Calculated properties

monoclinic HfO2 (space group P21/c), C on O's site next to interstitial Cu, charge -1, on the O site with 4 Hf at 2.14 to 2.25 Å
functional: r2SCAN meta-GGA
Hf Bader charge averaged over 2 atoms located 2.2 Å from the center of the defect: 2.51 e
Bader partial charge q on one hafnium atom lying 2.3 Å from the defect center: 2.52 e
Bader charge on a single O atom at 2.4 Å from the defect centre, the lower of 2 distinct values there: -1.36 e
Bader charge of one O atom 2.4 Å from the defect center (higher value of the 2 types at that distance): -1.30 e
O Bader charge averaged over 2 atoms located 2.6 Å from the center of the defect: -1.33 e
Bader partial charge q on one oxygen atom lying 2.8 Å from the defect center: -1.28 e